Task: estimate the HSE06 hybrid DFT result for an O vacancy near the interface of HfSiO4 on Si(001) (2.7 Å into the amorphous HfSiO4 from interface 1, the upper (001) face of Si against HfSiO4, at a site bonded to 2 Hf + 1 Si) (remark: one site in one model; one charge is only metastable; includes a wider rearrangement of the stack; not converged with the cell's size; a lower structure may be missing; this method missed its lab check).
Answer: defect level (+2/+1) above E_V of silicon 1.14 eV, CTL (+2/+1) depth below the Si CBM -0.01 eV, (+2/+1) charge transition level above the a-HfSiO4 VBM 3.96 eV and depth of the (+2/+1) defect level below the conduction band edge of amorphous HfSiO4 1.94 eV

Task: estimate the HISS result for B on Si's site with added H near the interface of HfO2 on Si(001) (0.0 Å into the amorphous HfO2 from interface 1, the upper (001) face of Si against HfO2) (remark: one site in one model; the passivant doesn't stay bonded at the defect; includes a wider rearrangement of the stack; the same calculation in HSE06 missed its lab check).
Answer: defect level (+2/0) above E_V of silicon 0.82 eV

Q: What does TASK give for H interstitial near the Si(001) interface with SiO2 (0.6 Å into the amorphous SiO2 from interface 1, bonded to 2 Si at charge +1, bonded to 1 Si at charge -1) (remark: one site in one model; its depth differs with its charge; the same calculation in HSE06 missed its lab check)?
A: The defect level (+1/-1) above E_V of silicon is 0.68 eV.